According to r²SCAN, Ni₄Be₈Si [I4/m] has a ΔHf of -0.34 eV per atom.
According to r²SCAN, Nb2CH [R-3m] has a ΔHf of -0.53 eV per atom.
As measured, MgSe (phase not stated) has a formation enthalpy of -65.2 kcal/mol, or -1.41 eV/atom (298 K). At the r2SCAN+rVV10 level, wurtzite MgSe shows a ΔHf of -1.45 eV per atom.
According to r2SCAN+rVV10, Ba₂CuBi [Fm3̄m] has a ΔHf of -0.59 eV per atom.
According to r²SCAN, K₅TaO₄ [P4/nbm] has a ΔHf of -1.89 eV per atom.
According to r2SCAN+U, BaCo(SO₄)₂ [C2/m] has a ΔHf of -2.03 eV per atom.
According to r²SCAN, Gd5Sc3O12 [P21/c] has a ΔHf of -3.73 eV per atom.
According to r2SCAN+U, NaCu₃Ti₂O₆ [C2/m] has a ΔHf of -2.13 eV per atom.
According to r2SCAN+rVV10, MnAlSi [P4/nmm] has a ΔHf of -0.34 eV per atom.
At the r²SCAN level, Al₃Ge [P2/c] (without spin polarization) shows a ΔHf of 0.13 eV per atom.
According to HSE, NaTaO₂ [P6₃/mmc] has a ΔHf of -2.29 eV per atom.
According to r2SCAN+rVV10, Li6PdSc2O7 [P-1] has a ΔHf of -2.48 eV per atom.
According to r2SCAN+rVV10, CuAu-ordered CuAlSe₂ [P4̄m2] has a ΔHf of -0.72 eV per atom.
At the HSE level, K₂ZnGeS₄ [I4̄2m] shows a ΔHf of -0.98 eV per atom.
According to r²SCAN, Sm₂B₄O₉ [P1̄] has a ΔHf of -3.10 eV per atom.
At the r²SCAN level, CuRhSe2S2 [P21/c] shows a ΔHf of -0.33 eV per atom.
At the r²SCAN level, Ti4NbC3N2 [R3m] shows a ΔHf of -1.31 eV per atom.
When PdTe2 (P-3m1) is measured, the formation enthalpy is -75.75 kJ/mol (298.15 K, solution calorimetry). At the optB86b-vdW level, PdTe₂ [P3̄m1] shows a ΔHf of -0.33 eV per atom.
At the GGA-PBEsol level, MgSi₇C₇ [P3m1] shows a ΔHf of -0.21 eV per atom.
At the r2SCAN+rVV10 level, Bi₄Te [P3m1] shows a ΔHf of -0.07 eV per atom.
At the r²SCAN level, Cd₄SbP₃ [Pc] shows a ΔHf of -0.11 eV per atom.
According to r²SCAN, Ti₄Zn₂O [C2/m] has a ΔHf of -0.97 eV per atom.
In experiments on GaP (F-43m), the formation enthalpy is -24.4 kcal/mol, or -0.529 eV/atom (sphalerite, 298 K, dissociation pressure). At the r²SCAN level, zinc-blende GaP [F-43m] shows a ΔHf of -0.53 eV per atom.
According to HSE, Li₃Nb₃MoRu₄Ge₄ [Cm] has a ΔHf of -0.53 eV per atom.